- half-Heusler ThRhSb: r2SCAN+rVV10, harmonic upper limit of the r2SCAN phonon spectrum 168 cm-1, frequency of the leading phonon instability in r²SCAN (negative, 0 if no mode is unstable) 0 cm-1, lowest zone-centre optical mode frequency calculated with r2SCAN (negative if imaginary) 121 cm-1, centroid of the Sb-projected phonon DOS calculated with r2SCAN 129 cm-1, RMS displacement of Sb along one axis at 0 K (r2SCAN) 0.0345 angstrom, mean force constant of Sb (r2SCAN) 127 N/m